GaIn2N3(100) slab [Cmc2_1], t_film = 10.4 Å by PBE0@PBE => electron affinity (EA) 4.33 eV
CoNi2Si6(100) slab [I4/mmm], t_film = 5.7 Å by GGA-PBE => mean nearest-neighbour distance 2.321 angstrom, slab thickness between the outermost nuclei 3.958 angstrom, minimum atomic pair distance r_min 2.283 angstrom
ceria (cerium dioxide) [Fm-3m], nitrogen atom occupying an oxygen lattice site, N doping level: 25% by r²SCAN => M_tot per cell 1 μB, highest spin magnetic moment among all atomic sites 0.294 μB
TiO2(B) [C2/m], (100) surface, 11.5 Å film by LDA => electron affinity (EA) 5.00 eV; vs measured: TiO2 (rutile, P42/mnm): electron affinity = 3.9 eV (approximate)
H2CdO2, sheet by LDA => electron affinity (EA) 2.26 eV
alpha-quartz SiO2 [P3121], (0001) surface, 10.9 Å film by r²SCAN => electron affinity (EA) 4.47 eV; vs measured: SiO2 (amorphous): electron affinity = 0.9 eV (298 K)
InN4Sc2Y [I-4m2], neutral missing indium atom, relative to the pure elements, supercell of 32 atoms by GGA-PBEsol (remark: doubtful: it includes the strain energy of another functional's geometry) => E_form 4.52 eV
BaSn3 [P6_3/mmc] by PET-OMAD-S (machine-learned potential) => formation energy per atom -0.52 eV atom⁻¹; vs measured: formation enthalpy = -189 kJ/mol, or -0.49 eV/atom (relative to gray tin)